Calculated properties

Sn3Mo2SSe9 [P3m1]
functional: r2SCAN+rVV10
D(E) averaged from about 0.4 eV below to about 0.4 eV above EF: 0.331 states/eV per atom